DFT results

Compound & Space group & System & Theory & Result \\
\hline
CrTiAsO$_{6}$ & P-31c & T = 600 K & r2SCAN+U & 100 × F$_{cubic}$/F$_{harmonic}$ at classical thermal displacements 17; four-phonon share of heat-carrying phonon scattering in per cent 6; percentage of lattice thermal conductivity from wave-like tunnelling 11 \\
FeIrBr6 & P-31c & at 300 K & r2SCAN+U+rVV10 & 100 × F$_{cubic}$/F$_{harmonic}$ at classical thermal displacements 18; four-phonon share of heat-carrying phonon scattering in per cent 7; percentage of lattice thermal conductivity from wave-like tunnelling 3 \\
K$_{2}$Zn$_{2}$Be$_{2}$Si$_{3}$O$_{11}$ & Imma & T = 600 K & r²SCAN & 100 × F$_{cubic}$/F$_{harmonic}$ at classical thermal displacements 20; four-phonon share of heat-carrying phonon scattering in per cent 28; percentage of lattice thermal conductivity from wave-like tunnelling 44 \\
BiMnS$_{2}$Br & C2/m & T = 300 K & r²SCAN & 100 × F$_{cubic}$/F$_{harmonic}$ at classical thermal displacements 18; four-phonon share of heat-carrying phonon scattering in per cent 12; percentage of lattice thermal conductivity from wave-like tunnelling 16 \\
type-IV clathrate Si & P6/mmm & at 600 K & r²SCAN & 100 × F$_{cubic}$/F$_{harmonic}$ at classical thermal displacements 21; four-phonon share of heat-carrying phonon scattering in per cent 9; percentage of lattice thermal conductivity from wave-like tunnelling 2 \\
double perovskite Ba$_{2}$ErRuO$_{6}$ & - & T = 300 K & r²SCAN & 100 × F$_{cubic}$/F$_{harmonic}$ at classical thermal displacements 16; four-phonon share of heat-carrying phonon scattering in per cent 14; percentage of lattice thermal conductivity from wave-like tunnelling 4 \\
α-Mg$_{2}$V$_{2}$O$_{7}$ & - & T = 600 K & r²SCAN & 100 × F$_{cubic}$/F$_{harmonic}$ at classical thermal displacements 21; four-phonon share of heat-carrying phonon scattering in per cent 8; percentage of lattice thermal conductivity from wave-like tunnelling 24 \\
ordered Ga$_{1.75}$Al$_{0.25}$O$_{3}$ & P-1 & T = 300 K & r²SCAN & 100 × F$_{cubic}$/F$_{harmonic}$ at classical thermal displacements 14; four-phonon share of heat-carrying phonon scattering in per cent 3 \\
Dy3Au3Sb4 & I-43d & at 300 K & r²SCAN & 100 × F$_{cubic}$/F$_{harmonic}$ at classical thermal displacements 20; four-phonon share of heat-carrying phonon scattering in per cent 5; percentage of lattice thermal conductivity from wave-like tunnelling 9 \\
CuMn$_{2}$(PO$_{4}$)$_{2}$ & P-1 & T = 600 K & r2SCAN+U & 100 × F$_{cubic}$/F$_{harmonic}$ at classical thermal displacements 20; four-phonon share of heat-carrying phonon scattering in per cent 15; percentage of lattice thermal conductivity from wave-like tunnelling 13 \\
CuZnSnO4 & Imma & at 300 K & r²SCAN & 100 × F$_{cubic}$/F$_{harmonic}$ at classical thermal displacements 17; four-phonon share of heat-carrying phonon scattering in per cent 5; percentage of lattice thermal conductivity from wave-like tunnelling 2 \\
Li$_{2}$GeO$_{3}$ & Cmc2$_{1}$ & T = 300 K & r²SCAN & 100 × F$_{cubic}$/F$_{harmonic}$ at classical thermal displacements 18; four-phonon share of heat-carrying phonon scattering in per cent 6; percentage of lattice thermal conductivity from wave-like tunnelling 3 \\
Sr$_{2}$CuO$_{2}$Cl$_{2}$ & I4/mmm & T = 600 K & r²SCAN & 100 × F$_{cubic}$/F$_{harmonic}$ at classical thermal displacements 25; four-phonon share of heat-carrying phonon scattering in per cent 15; percentage of lattice thermal conductivity from wave-like tunnelling 13 \\
BaSrMgS$_{3}$ & Pnma & T = 300 K & r2SCAN+rVV10 & 100 × F$_{cubic}$/F$_{harmonic}$ at classical thermal displacements 18; four-phonon share of heat-carrying phonon scattering in per cent 6; percentage of lattice thermal conductivity from wave-like tunnelling 8 \\
BiIn$_{2}$SbO$_{8}$ & Cmmm & T = 300 K & r²SCAN & 100 × F$_{cubic}$/F$_{harmonic}$ at classical thermal displacements 14; four-phonon share of heat-carrying phonon scattering in per cent 8; percentage of lattice thermal conductivity from wave-like tunnelling 2 \\
In$_{3}$SnO$_{6}$ & R-3 & T = 300 K & r²SCAN & 100 × F$_{cubic}$/F$_{harmonic}$ at classical thermal displacements 20; four-phonon share of heat-carrying phonon scattering in per cent 5; percentage of lattice thermal conductivity from wave-like tunnelling 10 \\